Task: estimate the r²SCAN on r²SCAN+rVV10 geometries result for a surface W atom (bonded to 10 W, and to O and Si of the adsorbate; 0.1 Å above the adsorbate-free surface's top heavy atom) beside intact adsorbed Si(OEt)4 on pristine tungsten (110) substrate (coverage 0.88 × 10¹⁴ cm⁻²) (remark: partly dissociated, with a bond stretched by over 18%; at best metastable, as a reacted form is lower).
Answer: Bader charge of W (ground state) 0.14 e and Bader charge of W (with the core hole, counting its charge) -0.46 e